Computed values

According to SOGGA, the (0 0 1) face of RbSrCl3 [Pnma, no. 62] (7.6 Å slab) has an electron affinity of 2.00 eV. According to SOGGA, the (1 1 0) face of Al2GeSe [I-42d, no. 122] (10.1 Å slab) has an electron affinity of 4.45 eV.